Simulation summary

Compound, Symmetry, Case, Functional, Result
LaSb₂ (lanthanum diantimonide), "Cmmm, no. 65", cell parameters taken from LaBi₂, DFT-r2SCAN, "near-Fermi-level density of states (DOS, window half-width ≈ 0.2 eV) 0.415 states/eV per atom"
NbGeC₂, "P3m1, no. 156", -, rev-vdW-DF2, theoretical band-gap energy 0.00 eV